According to r2SCAN+rVV10, ZrO$_2$:Zn (Pca2₁, 3.12% cation-site substitution, 1.56% of O sites vacant for charge balance) (epitaxially strained to the (001) plane of the polar phase at -2% biaxial strain, in its own lowest-energy orientation, single Zr$_{31}$ZnO$_{63}$ SQS) (remark: not checked against measurements) has a computed electronic band gap (counting any defect levels) of 3.9 eV. At the HSE06 on r2SCAN+rVV10 geometries level, B3 (zinc blende) Al$_{0.67}$Sc$_{0.33}$N with 4.17% of the anion sites substituted by P (unstressed, disorder represented by a single Al$_{32}$Sc$_{16}$P$_2$N$_{46}$ quasirandom cell) (remark: this method missed its lab check) shows a computed electronic band gap (counting any defect levels) of 3.2 eV. According to HSE06 on r2SCAN+rVV10 geometries, ZnS (wurtzite), Mg content 4.17% of cation sites (unstressed, disorder represented by a single Zn$_{46}$Mg$_2$S$_{48}$ quasirandom cell) (remark: this method missed its lab check) has a computed electronic band gap (counting any defect levels) of 3.5 eV. At the HSE06 level, Sr/Mo co-doped tetragonal HfO$_2$ (P42/nmc) with 6.25% Sr and 6.25% Mo on the cation sites (unstressed, disorder represented by a single Hf$_{28}$Sr$_2$Mo$_2$O$_{64}$ quasirandom cell) (remark: not checked against measurements; the tetragonal cell is distorted, and is tetragonal only on average) shows a computed electronic band gap (counting any defect levels) of 3.7 eV. According to r2SCAN, layered hexagonal (held flat) Al0.75Sc0.25N with Mg on 2.08% of the cation sites and Zr on 2.08% of the cation sites (stress-free, one quasi-random Al34Sc12ZrMgN48 cell) (remark: the same calculation in HSE06 missed its lab check) has a computed electronic band gap (counting any defect levels) of 2.2 eV. According to HSE06 on r2SCAN+rVV10 geometries, La/H co-substituted polar orthorhombic ZrO$_2$, La at 3.12% of the cation sublattice and H at 1.56% of the anion sublattice (unstressed, one Zr$_{31}$LaO$_{63}$H SQS, +P to −P along the lowest unconstrained path located, 32 f.u. switched) has a computed electronic band gap (at the transition state) of 5.5 eV. According to HSE06 on r2SCAN+rVV10 geometries, polar orthorhombic (Pca21) ZrO2 with Be on 3.12% of the cation sites and compensating vacancies on 1.56% of the O sites (clamped to the polar phase's (001) plane at 0% biaxial strain, in its own lowest orientation, one quasi-random Zr31BeO63 cell) (remark: not checked against measurements) has a computed electronic band gap (counting any defect levels) of 5.2 eV. According to HSE06 on r2SCAN+rVV10 geometries, SnSSe/SnSe$_2$ heterobilayer (top/bottom) in AbC/AcB stacking, upper layer S-Sn-Se bottom to top (stacking notation starts at the bottom, capitals mark anions, common in-plane lattice imposed on the layers) (remark: not checked against measurements) has a computed electronic band gap of 1.2 eV. According to r2SCAN+rVV10, layered hexagonal AlN doped with 33.3 cat% Y, held flat (lattice-matched in plane to wurtzite (0001), biaxially strained by +1%, one SQS supercell (Al$_{32}$Y$_{16}$N$_{48}$)) (remark: the same calculation in HSE06 missed its lab check) has a computed electronic band gap (counting any defect levels) of 1.9 eV. At the HSE06 on r2SCAN+rVV10 geometries level, polar orthorhombic (Pca21) Hf0.5Zr0.5O2 with Sc on 6.25% of the cation sites and Cl on 3.12% of the anion sites (stress-free, one quasi-random Hf15Zr15Sc2O62Cl2 cell, uniform polarization reversal through the tetragonal structure) (remark: the tetragonal structure is distorted) shows a computed electronic band gap (at the transition state) of 5.4 eV. According to HSE06 on r2SCAN+rVV10 geometries, a parallel bilayer of GaSe-type AlS on HfS2 in AbC AbbA stacking (sites lettered from the bottom, anions in capitals, strained to a common lattice) (remark: not checked against measurements) has a computed electronic band gap of 1.7 eV. According to HSE06 on r2SCAN+rVV10 geometries, rock salt-type ZnO:Na,Ga (16.7% Na, 16.7% Ga, relative to all cations) (unstressed, disorder represented by a single Zn$_{32}$Na$_8$Ga$_8$O$_{48}$ quasirandom cell) (remark: this method missed its lab check) has a computed electronic band gap (counting any defect levels) of 2.9 eV. According to HSE06 on r2SCAN+rVV10 geometries, rock salt-type GaN:Be,Hf (4.17% Be, 4.17% Hf, relative to all cations) (unstressed, disorder represented by a single Ga$_{44}$Be$_2$Hf$_2$N$_{48}$ quasirandom cell) (remark: this method missed its lab check) has a computed electronic band gap (counting any defect levels) of 2.1 eV. At the r2SCAN+rVV10 level, AlN:Mg,Ti (8.33 and 8.33 cat%, respectively), layered hexagonal structure with the layers fixed flat (lattice-matched in plane to wurtzite (0001), biaxially strained by +2%, one SQS supercell (Al$_{40}$Mg$_4$Ti$_4$N$_{48}$)) (remark: the same calculation in HSE06 missed its lab check) shows a computed electronic band gap (counting any defect levels) of 1.4 eV. According to LDA, tetragonal HfO$_2$ (P42/nmc) with cation sites 3.12% occupied by Mg and O sites 1.56% vacant for compensation and 1.56% vacant uncompensated (unstressed, disorder represented by a single Hf$_{31}$MgO$_{62}$ quasirandom cell) (remark: not checked against measurements; the atoms moved further after the cell was relaxed, which leaves some stress) has a computed electronic band gap (counting any defect levels) of 1.3 eV. At the DD-PBE0 on r2SCAN+rVV10 geometries level, the 16-formula-unit anatase TiO$_2$ cell containing 1 substitutional Pb_Ti and 2 interstitial H_i (most favorable arrangement found, C2 symmetry, no external stress) (remark: not checked against measurements) shows a computed electronic band gap of 2.7 eV.